DFT results

[CCSD(T)//PBE0-D3(BJ)] gas-phase reaction MoO2Cl2 + NH3 → MoO2Cl(NH2) + HCl (remark: not checked against measurements; the barrier from the reactants' complex may be much higher): ΔH‡ (298 K), one step, relative to separated reactants = 69.6 kJ mol⁻¹
[PBE0-D3(BJ)] gas-phase reaction GeCl3(OEt) → GeHCl3 + MeCHO (remark: not checked against measurements): enthalpy of activation, ΔH‡, at T = 298 K for one step = 265.3 kJ mol⁻¹, ΔS‡ (298 K, 1 bar), one step = 10 J/(mol K)
[r²SCAN-D4//ωB97X-D3(BJ)] gas-phase insertion Pt(CH3)2(cod) + SiF2 → Pt(SiF2CH3)(CH3)(cod), cod: 1,5-cyclooctadiene (remark: the same calculation in ωB97M-V missed its lab check on activation energies): Δ‡H at 298 K (singlet PES, referenced to separated reactants) = -55.8 kJ mol⁻¹
[r²SCAN-D4//PBE0-D3(BJ)] the gas-phase reaction SiH3(NMe2) + H2O → SiH3(OH) + HNMe2 (remark: not checked against measurements; the barrier from the reactants' complex may be much higher): ΔH‡ (298 K), one step, relative to separated reactants = 49.4 kJ mol⁻¹
[PBE0-D3(BJ)] the gas-phase reaction Rh(iPr-amd)(CO)2 + H2 → RhH(CO)2 + HiPr-amd, iPr-amd: N,N'-diisopropylacetamidinato (remark: not checked against measurements; the saddle lies below the separated products; oxidative addition wasn't searched): ΔH‡ (298 K), one step, relative to separated reactants = 75.4 kJ mol⁻¹, activation entropy at 298 K and 1 bar for a single step, relative to separated reactants = -130 J/(mol K)
[CCSD(T)//PBE0-D3(BJ)] gas-phase reaction Sc(NMe2)3 + NH3 → Sc(NH2)(NMe2)2 + HNMe2 (remark: not checked against measurements; the saddle lies below the separated products; the reactants first form a complex; the barrier from the reactants' complex may be much higher): ΔH‡ (298 K), one step, relative to separated reactants = -58.2 kJ mol⁻¹
[CCSD(T)//PBE0-D3(BJ)] gas-phase reaction SbH2(OtBu) → SbH2(OH) + Me2C=CH2 (remark: not checked against measurements): enthalpy of activation, ΔH‡, at T = 298 K for one step = 238.5 kJ mol⁻¹
[ωB97M(2)//PBE0-D3(BJ)] gas-phase reaction Ti(NEt2)4 + H2 → TiH(NEt2)3 + HNEt2 (remark: not checked against measurements): ΔH‡ (298 K), one step, relative to separated reactants = 114.0 kJ mol⁻¹
[CCSD(T)//ωB97X-D3(BJ)] the gas-phase protolysis BCl3 + N2H4 → BCl2NHNH2 + HCl (remark: the same calculation in ωB97M-V missed its lab check on activation energies): Δ‡H at 298 K (singlet PES, referenced to separated reactants) = 5.8 kJ mol⁻¹
[r²SCAN-D4//PBE0-D3(BJ)] gas-phase reaction SiH3(NEt2) + NH3 → SiH3(NH2) + HNEt2 (remark: not checked against measurements; the barrier from the reactants' complex may be much higher): ΔH‡ (298 K), one step, relative to separated reactants = 90.2 kJ mol⁻¹
[PW6B95-D3(BJ)//ωB97X-D3(BJ) (ωB97X-V for some structures)] gas-phase abstraction Ni(tmeda)Cl2 + SiH3 → Ni(tmeda)Cl + SiH3Cl, tmeda: tetramethylethylenediamine (remark: the same calculation in ωB97M-V missed its lab check on activation energies; the saddle lies below the separated products): enthalpy of the doublet transition state relative to the separated reactants at 298 K = -109.3 kJ mol⁻¹
[PBE0-D3(BJ)//ωB97X-D3(BJ)] gas-phase reaction SiCl3(CH2CH2CH3) + Si(O)(OSiH3)3 → SiCl3(CH2CH2CH2) + Si(OH)(OSiH3)3, second reactant: a molecular model of a non-bridging oxygen, which is an Si-O radical; surface modeled: silica (remark: not checked against measurements): enthalpy of the doublet transition state relative to the separated reactants at 298 K = -33.1 kJ mol⁻¹
[ωB97M-V//PBE0-D3(BJ)] the gas-phase reaction Nb((CH3)3CN)(N(CH3)2)3 → NbH((CH3)3CN)(N(CH3)2)2 + CH3NCH2 (remark: this method missed its lab check on main-group barriers; the saddle lies below the separated products): ΔH‡ at 298 K for one step = 170.5 kJ mol⁻¹
[ωB97M(2)//PBE0-D3(BJ)] the gas-phase reaction Mg(OMe)2 + NH3 → Mg(NH2)(OMe) + MeOH (remark: not checked against measurements; the saddle lies below the separated products; the reactants first form a complex; the barrier from the reactants' complex may be much higher): ΔH‡ (298 K), one step, relative to separated reactants = -33.8 kJ mol⁻¹
[ωB97M-V//ωB97X-D3(BJ)] gas-phase oxidative addition WCp2 + H2O → WHCp2(OH) (remark: this method missed its lab check on activation energies; strong spin-orbit coupling is left out): Δ‡H at 298 K (singlet PES, referenced to separated reactants) = 28.6 kJ mol⁻¹
[ωB97M-V//PBE0-D3(BJ)] gas-phase reaction HfH4 + H2O → HfH3(OH) + H2 (remark: not checked against measurements; the reactants first form a complex; the barrier from the reactants' complex may be much higher): ΔH‡ (298 K), one step, relative to separated reactants = -51.8 kJ mol⁻¹, ΔG^‡ at 298 K, 1 bar for one step, referenced to isolated reactants = -16 kJ mol⁻¹, ΔG^‡ at 500 K, 1 bar for one step, referenced to isolated reactants = 9 kJ mol⁻¹, ΔG^‡ at 700 K, 1 bar for one step, referenced to isolated reactants = 33 kJ mol⁻¹
[PBE0-D3(BJ)//ωB97X-D3(BJ) (ωB97X-V for some structures)] bimolecular oxidative-addition reaction between Ru(C6H6)(g) and H2O(g) producing RuH(C6H6)(OH)(g) (remark: the same calculation in ωB97M-V missed its lab check on activation energies): Δ‡H at 298 K (singlet PES, referenced to separated reactants) = 24.9 kJ mol⁻¹
[PW6B95-D3(BJ)//ωB97X-D3(BJ)] the gas-phase abstraction TaBr5 + H → TaBr4 + HBr (remark: the same calculation in ωB97M-V missed its lab check on activation energies; strong spin-orbit coupling is left out): enthalpy of the doublet transition state relative to the separated reactants at 298 K = 0.9 kJ mol⁻¹
[PBE0-D3(BJ)] the gas-phase reaction Hf(NHEt)(NMe2)3 → Hf(NH2)(NMe2)3 + C2H4 (remark: not checked against measurements): enthalpy of activation, ΔH‡, at T = 298 K for one step = 267.3 kJ mol⁻¹, ΔS‡ (298 K, 1 bar), one step = -6 J/(mol K)
[ωB97M(2)//PBE0-D3(BJ)] gas-phase reaction TaCl4(NMe2) → TaHCl4 + MeN=CH2 (remark: not checked against measurements; the saddle lies below the separated products): enthalpy of activation, ΔH‡, at T = 298 K for one step = 180.0 kJ mol⁻¹
[ωB97M-V//ωB97X-D3(BJ)] the gas-phase ligand exchange MoCl5 + SiH(CH3)3 → MoHCl4 + SiCl(CH3)3 (remark: not checked against measurements): enthalpy of the doublet transition state relative to the separated reactants at 298 K = 12.0 kJ mol⁻¹
[CCSD(T)//PBE0-D3(BJ)] gas-phase reaction SiH3Cl + H2O → SiH2Cl(OH) + H2 (remark: not checked against measurements; the barrier from the reactants' complex may be much higher): ΔH‡ (298 K), one step, relative to separated reactants = 138.7 kJ mol⁻¹
[ωB97M-V//ωB97X-D3(BJ)] the gas-phase ligand exchange IrCl(CO)3 + Zn(C2H5)2 → Ir(C2H5)(CO)3 + Zn(C2H5)Cl (remark: not checked against measurements): Δ‡H at 298 K (singlet PES, referenced to separated reactants) = -14.0 kJ mol⁻¹
[ωB97M(2)//PBE0-D3(BJ)] gas-phase reaction AlEt3 + HF → AlEt2F + C2H6 (remark: not checked against measurements; the reactants first form a complex; the barrier from the reactants' complex may be much higher): ΔH‡ (298 K), one step, relative to separated reactants = -23.4 kJ mol⁻¹
[PBE0-D3(BJ)//ωB97X-D3(BJ)] protolytic ligand substitution of MoF6(g) with HN(CH3)2(g) that produces Mo(N(CH3)2)F5(g) and releases HF(g) (remark: the same calculation in ωB97M-V missed its lab check on activation energies): Δ‡H at 298 K (singlet PES, referenced to separated reactants) = 45.6 kJ mol⁻¹
[ωB97M-V//ωB97X-D3(BJ)] gas-phase ligand exchange between Pt(acac)2 and Zn(C2H5)2 to give Pt(C2H5)(acac) and Zn(C2H5)(acac), acac: acetylacetonate (remark: not checked against measurements): Δ‡H at 298 K (singlet PES, referenced to separated reactants) = 74.8 kJ mol⁻¹
[r²SCAN-D4//PBE0-D3(BJ)] gas-phase reaction NiCp2 + NH3 → NiCp(NH2) + CpH (remark: not checked against measurements; the saddle lies below the separated products; the barrier from the reactants' complex may be much higher): ΔH‡ (298 K), one step, relative to separated reactants = 124.6 kJ mol⁻¹
[PBE0-D3(BJ)] gas-phase reaction La(NEt2)3 + NH3 → La(NH2)(NEt2)2 + HNEt2 (remark: not checked against measurements; the saddle lies below the separated products; the reactants first form a complex; the barrier from the reactants' complex may be much higher): ΔH‡ (298 K), one step, relative to separated reactants = -47.7 kJ mol⁻¹, activation entropy at 298 K and 1 bar for a single step, relative to separated reactants = -153 J/(mol K)
[ωB97M(2)//PBE0-D3(BJ)] the gas-phase reaction WO2Br2 + H2 → WO2HBr + HBr (remark: not checked against measurements): ΔH‡ (298 K), one step, relative to separated reactants = 151.3 kJ mol⁻¹
[r²SCAN-D4//PBE0-D3(BJ)] gas-phase reaction Si3H8 + NH3 → SiH2(SiH3)(NH2) + SiH4 (remark: not checked against measurements; the barrier from the reactants' complex may be much higher): ΔH‡ (298 K), one step, relative to separated reactants = 143.2 kJ mol⁻¹
[PBE0-D3(BJ)//ωB97X-D3(BJ)] bimolecular oxidative-addition reaction between CuI(g) and H2(g) producing CuH2I(g) (remark: the same calculation in ωB97M-V missed its lab check on activation energies): activation enthalpy at 298 K relative to the separated reactants on the triplet surface = 291.8 kJ mol⁻¹
[PBE0-D3(BJ)//ωB97X-D3(BJ)] gas-phase reaction HF + Si(NH2)(OSiH3)3 → NH3 + SiF(OSiH3)3, second reactant: a molecular model of an amino group on oxide; surface modeled: silicon oxynitride (remark: not checked against measurements): Δ‡H at 298 K (singlet PES, referenced to separated reactants) = 6.7 kJ mol⁻¹